Computed values

Crystal	Case	Theory	Remark	Result
the reaction CH3CH2I* → CH2CH2I* + H* on Ru(0001) precovered with 1.3 cod per nm²	1.59 nm² cell, cod: 1,5-cyclooctadiene	harmonic transition-state theory on r²SCAN+rVV10//rev-vdW-DF2	the same calculation in rev-vdW-DF2 missed its lab check on clean surfaces' barriers; any barrier to entering the layer is left out; the saddle is mainly another motion than the bond's breaking; may be too fast, as any rise to the separated fragments isn't counted; a reactant or product has no intact minimum; further bonds break past the saddle	log10(reaction probability per collision from the gas) at 300 °C, site blocking by the layer ignored 0.0
reaction Ti(C6H6)2* → Ti(cyclo[CCHCHCHCHCH])(C6H6)* + H* on Si-terminated C54-TiSi2(111) precovered with 5.5 I per nm²	periodic surface cell of 1.82 square nanometres	harmonic transition-state theory on r²SCAN+rVV10//rev-vdW-DF2	the same calculation in rev-vdW-DF2 missed its lab check on clean surfaces' barriers; the barrier may be too low, as DFT didn't follow the whole path; any barrier to entering the layer is left out; may be too fast, as any rise to the separated fragments isn't counted	log10(reaction probability per collision from the gas) at 300 °C, site blocking by the layer ignored -1.1
the reaction IrCl3* → IrCl2* + Cl* on Ir(111) precovered with 7.8 Si per nm²	1.03 nm² cell	harmonic transition-state theory on optB88-vdW//rev-vdW-DF2	the same calculation in rev-vdW-DF2 missed its lab check on clean surfaces' barriers; the surface itself rearranges; may be too fast, as any rise to the separated fragments isn't counted	log10 of the reaction probability per gas-surface collision at 300 °C 0.0
the reaction Co(iPr-amd)2* → Co(iPr-amd)* + iPr-amd* on Co/Si-terminated CoSi(100) precovered with 10.2 H per nm²	1.56 nm² cell, iPr-amd: N,N'-diisopropylacetamidinate	harmonic transition-state theory on RPBE//rev-vdW-DF2	only an estimate, as no saddle converged; may be too fast, as any rise to the separated fragments isn't counted; may be bound too weakly, as this method favours another spin	log10(reaction probability per collision from the gas) at 300 °C, site blocking by the layer ignored -31.1
N2H4* dissociation to NH2NH* and H* on the PhEt-covered Mo(321) surface (1.2 PhEt/nm²)	1.67 nm² cell, PhEt: ethylbenzene	harmonic transition-state theory on RPBE//rev-vdW-DF2	any barrier to entering the layer is left out	log10(reaction probability per collision from the gas) at 300 °C, site blocking by the layer ignored -1.1
the reaction MoH2Cp2* → MoH2(Cp)* + (Cp)* on Si-terminated tetragonal MoSi2(112) precovered with 19.4 Mo per nm²	1.65 nm² cell	harmonic transition-state theory on RPBE//rev-vdW-DF2	the surface itself rearranges; may be too fast, as any rise to the separated fragments isn't counted; DFT didn't follow the whole path	log10 of the reaction probability per gas-surface collision at 300 °C 0.0
decomposition of surface-bound PtCl2(CO)2 to surface-bound PtCl(CO)2 and Cl on Si-terminated PtSi(011) (b < a < c) bearing an Si precoverage of 15.8 per nm²	periodic surface cell of 1.58 square nanometres	harmonic transition-state theory on r²SCAN+rVV10//rev-vdW-DF2	the same calculation in rev-vdW-DF2 missed its lab check on clean surfaces' barriers; the barrier may be too high, as the path starts above the reactants' lowest state; the saddle has no imaginary mode on a rigid slab; the search may have missed a lower arrangement of the layer; the saddle is mainly another motion than the bond's breaking; may be too fast, as any rise to the separated fragments isn't counted	log10 of the reaction probability per gas-surface collision at 300 °C 0.0
conversion of surface-bound CH3CH2OH to surface-bound CH2CH2OH and one H adatom on Rh(111) with acac preadsorbed at an areal density of 1.9 nm⁻²	1.57 nm² cell, acac: acetylacetonate	harmonic transition-state theory on optB88-vdW//rev-vdW-DF2	the same calculation in rev-vdW-DF2 missed its lab check on clean surfaces' barriers; any barrier to entering the layer is left out	log10(reaction probability per collision from the gas) at 300 °C, site blocking by the layer ignored -3.1
HCl(ads) → Cl(ads) + H(ads) on CoSi2(111) (Si termination) with 9.9 Cl nm⁻² preadsorbed	periodic surface cell of 1.12 square nanometres	harmonic transition-state theory on RPBE//rev-vdW-DF2	the layer has a lower arrangement that the search missed; the surface itself rearranges; counts from the reactant's rearranged layer; may include a further rebuilding of the surface	log10(reaction probability per collision from the gas) at 300 °C, site blocking by the layer ignored -17.5
reaction HBr* → Br* + H* on Si-terminated tetragonal WSi2(112) precovered with 6.4 Br per nm²	periodic surface cell of 1.24 square nanometres	harmonic transition-state theory on rev-vdW-DF2	this method missed its lab check on clean surfaces' barriers; the layer has a lower arrangement that the search missed; the surface itself rearranges	log10(reaction probability per collision from the gas) at 300 °C, site blocking by the layer ignored -3.7
reaction H2* → 2 H* on Ni/Si-terminated NiSi(111) precovered with 1.9 (EtCp) per nm²	periodic surface cell of 1.54 square nanometres	harmonic transition-state theory on r²SCAN+rVV10//rev-vdW-DF2	the same calculation in rev-vdW-DF2 missed its lab check on clean surfaces' barriers; any barrier to entering the layer is left out	log10(reaction probability per collision from the gas) at 300 °C, site blocking by the layer ignored -2.9
the reaction HI* → H* + I* on Si-terminated Mo3Si(110) precovered with 6.7 I per nm²	1.35 nm² cell	harmonic transition-state theory on r²SCAN+rVV10//rev-vdW-DF2	the same calculation in rev-vdW-DF2 missed its lab check on clean surfaces' barriers; any barrier to entering the layer is left out	log10(reaction probability per collision from the gas) at 300 °C, site blocking by the layer ignored -4.0
reaction CH4* → CH3* + H* on Si-terminated MnP-type RhSi(011) (axes b < a < c) precovered with 8.8 CH3 per nm²	periodic surface cell of 1.58 square nanometres	harmonic transition-state theory on r²SCAN+rVV10//rev-vdW-DF2	the same calculation in rev-vdW-DF2 missed its lab check on clean surfaces' barriers; the layer has a lower arrangement that the search missed; the barrier may be too high, as the path starts above the reactants' lowest state; counts from the reactant's rearranged layer; the top may be too high, as its layer is in a higher form than the reactant's; the search may have missed a lower arrangement of the layer; the barrier may be too low, as DFT didn't follow the whole path	log10(reaction probability per collision from the gas) at 300 °C, site blocking by the layer ignored -18.7
reaction TiCpCl3* → TiCpCl2* + Cl* on Al-terminated Al3Ti(110) precovered with 2.9 CH3CH(CH2)CH3 per nm²	periodic surface cell of 1.4 square nanometres	harmonic transition-state theory on RPBE//rev-vdW-DF2	the layer rearranges into a higher form than its reference, and a lower one may exist; the search may have missed a lower arrangement of the layer; any barrier to entering the layer is left out; may be too fast, as any rise to the separated fragments isn't counted	log10(reaction probability per collision from the gas) at 300 °C, site blocking by the layer ignored -23.7
elementary step Al(C2H5)3* → Al(C2H5)2* + C2H5* on the Al/Co termination of CoAl(110) in the presence of 17.6 preadsorbed Co atoms/nm²	periodic surface cell of 0.91 square nanometres	harmonic transition-state theory on r²SCAN+rVV10//rev-vdW-DF2	the same calculation in rev-vdW-DF2 missed its lab check on clean surfaces' barriers; the barrier may be far too high, as the path may not begin at the reactant's lowest pose; the energy of spin polarization is rev-vdW-DF2's; the barrier may be far too high, as the top wasn't joined to the reactant; the barrier may be too low, as DFT didn't follow the whole path; no saddle, as the path falls straight to the products; the slab's lower magnetic state isn't used; may be too fast, as any rise to the separated fragments isn't counted	log10 of the reaction probability per gas-surface collision at 300 °C 0.0
the reaction Ni(dmap)2* → Ni(dmap)* + dmap* on Al/Ni-terminated NiAl(110) precovered with 11.0 H per nm²	1.64 nm² cell, dmap: 1-dimethylamino-2-propoxide	harmonic transition-state theory on r²SCAN+rVV10//rev-vdW-DF2	the same calculation in rev-vdW-DF2 missed its lab check on clean surfaces' barriers; the barrier may be far too high, as the path may not begin at the reactant's lowest pose; the saddle has no imaginary mode on a rigid slab; the surface itself rearranges; a lower path may have been missed; any barrier to entering the layer is left out; DFT didn't follow the whole path; may be too fast, as any rise to the separated fragments isn't counted	log10(reaction probability per collision from the gas) at 300 °C, site blocking by the layer ignored 0.0
reaction AlH3(N(CH3)3)* → AlH3* + N(CH3)3* on Al-terminated Al3Ta(110) precovered with 5.7 I per nm²	periodic surface cell of 1.4 square nanometres	harmonic transition-state theory on RPBE//rev-vdW-DF2	the surface itself rearranges; the layer rearranges into a higher form than its reference, and a lower one may exist; only an estimate, as no saddle converged; may be too fast, as any rise to the separated fragments isn't counted	log10(reaction probability per collision from the gas) at 300 °C, site blocking by the layer ignored -9.8
reaction Ru(EtCp)2* → Ru(cyclo[C(CHCH3)CHCHCHCH])(EtCp)* + H* on Al-terminated RuAl(100) precovered with 22.3 Ru per nm²	periodic surface cell of 1.61 square nanometres	harmonic transition-state theory on RPBE//rev-vdW-DF2	the search may have missed a lower arrangement of the layer; may be too fast, as any rise to the separated fragments isn't counted	log10 of the reaction probability per gas-surface collision at 300 °C 0.0